Simulation summary

| crystal | symmetry | method | remark | heat of formation [eV atom⁻¹] |
|---|---|---|---|---|
| Mo4Mn5CrCo2 | C2/m | mBEEF | doubtful: it includes the strain energy of another functional's geometry | 0.21 |
| In2Ga2BAs5 | R3m | HSE06 | doubtful: it includes the strain energy of another functional's geometry | -0.15 |
| Ti2CrN3 | I4/mmm | LDA | - | -1.66 |
| Fe3Rh | Fm-3m | RPA@PBEsol | doubtful: it includes the strain energy of another functional's geometry | -0.11 |
| ZnCd4S4Se | P1 | N12 | doubtful: it includes the strain energy of another functional's geometry | -0.58 |
| Hf7Mo | P4/mmm | mBEEF | doubtful: it includes the strain energy of another functional's geometry | 0.12 |
| Cd2Zn2Se3Te | C2 | HSE06 | - | -0.74 |
| Ti3Nb2V2N7 | R3m | PBEsol | - | -1.52 |
| Pt3Cd7 | Im-3m | SevenNet-0 (machine-learned potential) | - | -0.26 |
| TaTi2 | Fd-3m | optB88-vdW | - | 0.20 |
| Sr2Sc2O5 | P4/mmm | HSE06 | - | -3.25 |
| Pb3Sn2ZnS6 | C2/m | PET-OMAD-S (machine-learned potential) | - | -0.50 |
| Mg4Nb2S9 | P63/m | r2SCAN | - | -1.30 |
| Co6PdRu | Pmm2 | LDA | doubtful: it includes the strain energy of another functional's geometry | 0.16 |
| AgSn2Sb | R-3m | r2SCAN | - | 0.13 |
| CuInCl4 | C2/m | rev-vdW-DF2 | - | -0.96 |
| Cd5Hg2STe6 | Cm | PET-OMat-S+D3(BJ) (machine-learned potential) | - | -0.30 |
| Al6Si5 | R-3c | MACE-MPA-0 (machine-learned potential) | - | 0.15 |
| Ag2CuAl | P4/mmm | RPA@PBEsol | doubtful: it includes the strain energy of another functional's geometry | -0.05 |
| TiNb2AlC3 | R3m | OFR2 | doubtful: it includes the strain energy of another functional's geometry | -0.43 |
| AuNi4 | Immm | PBEsol | - | 0.08 |
| LaNiO3 | Imma | RPA@r2SCAN | - | -2.36 |
| Ta3WB4 | P-1 | SOGGA | doubtful: it includes the strain energy of another functional's geometry | -0.81 |
| ZrAu2Al | Fm-3m | RPA@r2SCAN | doubtful: it includes the strain energy of another functional's geometry | -0.55 |
| InIrF6 | R-3 | RPA@r2SCAN | - | -2.00 |
| YCu3Al2 | Cmmm | PBEsol | - | -0.42 |
| ordered ZnSe0.125Te0.875 | Fmm2 | r2SCAN | - | -0.60 |
| PtNi2Cu3 | Amm2 | TM | doubtful: it includes the strain energy of another functional's geometry | -0.02 |
| RuAsSe | P21 | HSE06 | doubtful: it includes the strain energy of another functional's geometry | -0.64 |
| Ca2Ir4ZnPb3 | P-4m2 | HSE06 | - | -0.15 |
| In5N2As2Sb | R3m | vdW-DF-cx | doubtful: it includes the strain energy of another functional's geometry | 0.10 |
| BeZnPb2As4 | P1 | r2SCAN | - | -0.10 |